Calculated properties

| Crystal | Symmetry | Case | Theory | Remark | Result |
|---|---|---|---|---|---|
| KBePO4 | Pna21 | holes | HSE06+SOC | - | Seebeck coefficient (1e+18 cm⁻³ doping, 900 K) 803 μV K⁻¹; Seebeck coefficient (1e+19 cm⁻³ doping, 900 K) 604 μV K⁻¹; Seebeck coefficient (1e+20 cm⁻³ doping, 900 K) 406 μV K⁻¹; Seebeck coefficient (1e+21 cm⁻³ doping, 900 K) 213 μV K⁻¹ |
| BaMg5Sb4 | No. 164 | electrons in the conduction band | r²SCAN+SOC | The undoped crystal's own electrons and holes change the coefficient by 10 μV/K or more up to 10¹⁸ per cm³ at 600 K and up to 10¹⁹ at 900 K, and the second set's often at heavier doping and lower temperature too. Those values hang on the gap, and on giving electrons and holes the same relaxation time. r2SCAN usually makes a gap too narrow. HSE06 gives these bands a gap of 0.65 eV | maximum PF/τ at 300 K 12 ×10¹⁰ W/(m K² s); maximum PF/τ at 600 K 30 ×10¹⁰ W/(m K² s); maximum PF/τ at 900 K 52 ×10¹⁰ W/(m K² s) |
| MnInMoF6 | No. 163 | at T = 300 K | r²SCAN+U | - | phonon thermal conductivity along the a axis 1.0 W/m·K; κ_L,b 1.0 W/m·K; phonon thermal conductivity parallel to c 0.45 W/m·K |
| Mg2In2Se4S | P-3m1 | at 300 K | r²SCAN+rVV10 | - | phonon thermal conductivity along the a axis 3.6 W/m·K; κ_L,b 3.6 W/m·K; phonon thermal conductivity parallel to c 0.90 W/m·K |
| Co3NiSi8 | No. 221 | - | r2SCAN meta-GGA | - | dω/dP of the highest-frequency phonon 4.0 cm-1/GPa; γ_i of the highest-frequency mode 1.91; minimum phonon Gruneisen parameter with a low-frequency cutoff of 50 cm-1 1.41; incompressibility 193 GPa |
| Ca4Sb2Te | No. 122 | - | r²SCAN+rVV10 | - | one-dimensional rms displacement of Ca atoms at 0 K 0.055 Å; one-dimensional rms displacement of Sb atoms at 0 K 0.039 Å; one-dimensional rms displacement of Te atoms at 0 K 0.041 Å |
| LiYSiO4 | No. 14 | - | r2SCAN meta-GGA | - | total (electronic + ionic) dielectric constant 8.5 |
| Li3UO4 | No. 139 | - | r²SCAN+U | - | average frequency weighted by the Li partial VDOS 314 cm-1; average frequency weighted by the U partial VDOS 149 cm-1; average frequency weighted by the O partial VDOS 358 cm-1 |